First-principles data

Al2Ho3Ni6 [Im-3m]
functional: r2SCAN
modulus of rigidity: 58.6 GPa
E-modulus: 150 GPa
Poisson ratio (ν): 0.28
ρ_calc: 8.71 g/cm3
bulk modulus: 113 GPa
universal anisotropy index A^U: 0.37